We ran r²SCAN on BeCu2I4 [I-42m] and found that its static k value is 6.2.
When α-GeTe [R3m] (at 1 GPa) is calculated with GGA-PBEsol, the min. optical phonon freq. at Γ (imag. as negative) is 71.67 cm-1 and the c-axis lattice thermal conductivity at 300 K is 4.404 W/mK. In experiments on GeTe (rhombohedral, R3m), the thermal conductivity is 3.37 W/(m K) (polycrystal, 7.8e+20 carriers per cm³, 298 K, lattice part).
We ran GGA-PBEsol on Y2InSbO7 [Ama2] and found that its E_form is -2.56 eV/atom.
We ran HSE on HgSnSe2 [P4/mmm] (remark: without LO-TO splitting) and found that its highest optical phonon frequency at Γ is 125 cm-1.